Simulation summary

ordered Sn₀.₅Ge₀.₅O₂ in No. 31, neutral vacancy on the Sn sublattice (V_Sn), 24 atoms/cell by DFT (PBEsol) => computed largest energy gap near the Fermi level 0.978 eV, computed HOMO-LUMO gap 0.000 eV
MgZn₂Te₃ in No. 156, neutral vacancy on the Zn sublattice (V_Zn) (site 4 of 4), 36 atoms/cell by DFT (r2SCAN) (remark: doubtful: the moment doesn't fit the electron count, so bands are partly filled on this k-mesh) => total spin moment ms of the cell 1.401 μB, maximum atom-resolved spin moment 0.184 μB
ZrTiSi4 in F222 by optB88-vdW => mean density of states in a window of roughly ±0.4 eV centred on EF 0.354 states/eV per atom
Ag₂Na₂Cl₃Br in No. 25, +2.4% biaxial strain in the (001) plane, indexed on the ordered cell by DFT (PBE) => lattice parameter along the a axis 4.164 Å, lattice constant b 5.928 Å, lattice parameter c 7.811 Å
Sn₂AsBr in No. 31 by HSE03 => computed band gap Eg 0.61 eV
SnSi₂Ge₃ in No. 44, (0 1 0) facet, d_slab = 12.1 Å, hydrogen termination by DFT (PBEsol) => film thickness t between the outermost non-hydrogen atom centers 10.29 Å, closest contact distance among atoms other than hydrogen 2.383 Å
Sc₂Ti₂O₇ in No. 12 by DFT (PBEsol) => formation energy from the elements -3.38 eV atom⁻¹
TiMo in Cmmm, (010) surface, 9.2 Å film by DFT (r2SCAN) => mean density of states in a window of roughly ±0.2 eV centred on EF 0.973 states/eV per atom
Al, (0 0 1) facet, thickness t = 10.0 Å by DFT (PBEsol) => workfunction 4.35 eV; vs measured: work function 4.41 eV (fcc, (001) face)
SiS₂ in No. 137, 2D sheet, number of layers: 1 by HSE06@PBE => computed smallest direct gap 3.340 eV
cubic double perovskite Sr₂NiWO₆ by DFT (PBEsol) (remark: doubtful) => CBM effective mass 0.65 mₑ
FeSi-type CoGe, substitutional Sn impurity at the Ge site (Sn_Ge), 1 out of 16 by PET-OMAD-S (machine-learned potential) => ΔE_sub 0.93 eV
BN in Fmm2, sheet, 2 layers by non-SCC DFTB+LJ (tight binding) => CBM effective mass 0.52 mₑ
TiTaAl₄ in No. 38, (0 1 0) facet, thickness t = 3.9 Å by DFT (PBEsol) => mean density of states in a window of roughly ±0.2 eV centred on EF 0.709 states/eV per atom
CaCd2Sb2 in P-3m1 by GLLB-SC => computed smallest direct gap 0.543 eV
Na3Sn in I4/mmm, (100) surface, 9.6 Å film by r2SCAN+SOC => computed band gap Eg 0.00 eV
Y₃BiO₄SeS in No. 38 by DFT (PBEsol) => incompressibility 89 GPa
GaS in No. 160, 2D sheet, number of layers: 1 by DFT-LDA => formation energy from the elements -0.70 eV atom⁻¹
Ti₂Se₂STe in No. 156 by MACE-MPA-0 (machine-learned potential) (remark: doubtful: it includes the strain energy of another functional's geometry) => mixing energy relative to Ti₂Se₃Te and Ti₂S₃Te in the P3m1 structure 6.807 meV atom⁻¹
NiBr₂ in No. 166, 2D sheet, number of layers: 1 by PBE+D3(BJ) => valence band maximum below the vacuum level 5.92 eV
ZrNBr in No. 59, 2D sheet, 2L by MACE-MPA-0+D3(BJ) (machine-learned potential) => cleavage energy 0.22 J/m²
AuCu₄ in No. 166, (101̄1) facet, thickness t = 9.2 Å by r2SCAN+rVV10 => workfunction 4.81 eV
MgSn₂Br₆ in No. 162, (101̄0) facet, thickness t = 12.2 Å by PET-OMAD-S (machine-learned potential) => specific surface energy 0.17 J/m²
PdTaNbS₆ in No. 8 by PBE+D3(BJ) => volume 18.6 Å^3/atom
γ-CaSO₄ in No. 180, neutral vacancy on the Ca sublattice (V_Ca), 36 atoms/cell by DFT (PBE) => computed largest energy gap near the Fermi level 6.057 eV, computed HOMO-LUMO gap 0.000 eV
Ni₃Sn₄ in No. 12, (0 0 1) facet, thickness t = 15.0 Å by DFT (PBE) => mean density of states in a window of roughly ±0.2 eV centred on EF 0.561 states/eV per atom
Ga₅AlAs₆ in No. 1, neutral Al antisite on the Ga site (Al_Ga) (site 3 of 5), 24-atom supercell, referenced to the pure elements by DFT (PBE) (remark: doubtful: it includes the strain energy of another functional's geometry) => defect formation energy -0.28 eV
ordered Si₀.₅Ge₂.₅N₄ in No. 82 by DFT (r2SCAN) => incompressibility 219 GPa
TiOBr in Pmmn, sheet, 1 layer by vdW-DF-C09 => mean density of states in a window of roughly ±0.2 eV centred on EF 0.518 states/eV per atom
TiIrSi₂ in No. 11 by DFT-LDA => mean density of states in a window of roughly ±0.2 eV centred on EF 0.546 states/eV per atom
NiZnInSb in P3m1 by SevenNet-0 (machine-learned potential) => incompressibility 68 GPa
LiCl in No. 71, neutral vacancy on the Cl sublattice (V_Cl), (110)-oriented, in-plane biaxial strain of +1.6%, supercell size 32 atoms by TPSS => total spin moment ms of the cell 1 μB, maximum atom-resolved spin moment 0.010 μB